{"formula": "monoclinic ZrO2", "sg": "P21/c", "case": "Ca_Zr–N_O center, in its lowest form at each charge", "xc": "DFT-r2SCAN", "remark": "the supercell may bias an open shell's anisotropy; not checked against measurements", "slope of the formation energy with tensile biaxial strain in the (001) plane (charge +2, Fermi level at the valence band top) [meV/%]": -102, "slope of the formation energy with tensile strain under uniaxial stress along [100] (charge +2, Fermi level at the valence band top) [meV/%]": -117}
{"formula": "Ge(111), with one H on each top Ge atom", "case": "Cl atom (in ClMoO2; bonded to Mo) of the adsorbed product of the step Ge-H* + MoO2Cl2 → Ge-MoO2Cl* + HCl, coverage 0.80 per nm²", "xc": "PBEsol ΔSCF on r2SCAN+rVV10 geometries", "remark": "not checked against measurements; the product may have lower forms; less sure, as electrons probably drifted into a level that the hole pulls down", "core-level Cl 2p3/2 binding-energy shift (relative to Cl bonded to Mo in gaseous MoO2Cl2) [eV]": -2.57}